First-principles data

freestanding Hf0.5Zr0.5O2 membrane with (001) faces and 2 cation layers, derived from the antipolar orthorhombic Pbca polymorph, orientation given in the axes of a 10.0 × 5.2 × 5.1 Å cell, Hf planes alternating with Zr planes, both faces clean by r2SCAN+rVV10 (remark: this method missed its lab check; the film left that phase as it relaxed, and what it became depends on the search) => change from the bulk in the spacing between cation layers 1 and 2 (counted from the face with the higher vacuum level) 3.4 %
polar o-phase (Pca21) HfO2 (101) film with 7 layers of metal ions and vacuum on both sides, polar axis along c, clean surfaces by r2SCAN+rVV10 (remark: this method missed its lab check; it may have no barrier to the lower form; only metastable) => change from the bulk in the spacing between cation layers 1 and 2 (counted from the polarization's positive face) -24.8 %, change from the bulk in the spacing between cation layers 2 and 3 (counted from the polarization's positive face) 11.5 %, change from the bulk in the spacing between cation layers 3 and 4 (counted from the polarization's positive face) -3.0 %, change from the bulk in the spacing between cation layers 4 and 5 (counted from the polarization's positive face) 3.2 %, change from the bulk in the spacing between cation layers 5 and 6 (counted from the polarization's positive face) 6.9 %, change from the bulk in the spacing between cation layers 6 and 7 (counted from the polarization's positive face) -11.8 %
polar o-phase (Pca21) ZrO2 (011) film with 8 layers of metal ions and vacuum on both sides, polarization along c, H2O adsorbed on both sides, 2 per side per 38 Å² surface cell by r2SCAN+rVV10 (remark: not checked against measurements; it may have no barrier to the lower form; only metastable) => change from the bulk in the spacing between cation layers 1 and 2 (counted from the polarization's positive face) -15.8 %, change from the bulk in the spacing between cation layers 2 and 3 (counted from the polarization's positive face) 9.3 %, change from the bulk in the spacing between cation layers 3 and 4 (counted from the polarization's positive face) -2.5 %, change from the bulk in the spacing between cation layers 4 and 5 (counted from the polarization's positive face) 4.0 %, change from the bulk in the spacing between cation layers 5 and 6 (counted from the polarization's positive face) -3.7 %, change from the bulk in the spacing between cation layers 6 and 7 (counted from the polarization's positive face) 5.7 %
unsupported (001) slab of rutile TiO2 (space group P42/mnm) containing 9 cation layers, clean slab by r2SCAN+rVV10 (remark: this method missed its lab check) => change from the bulk in the spacing between cation layers 1 and 2 (counted from the surface, mean of both faces) -39.0 %, change from the bulk in the spacing between cation layers 2 and 3 (counted from the surface, mean of both faces) 29.9 %, change from the bulk in the spacing between cation layers 3 and 4 (counted from the surface, mean of both faces) -13.9 %, change from the bulk in the spacing between cation layers 4 and 5 (counted from the surface, mean of both faces) 5.8 %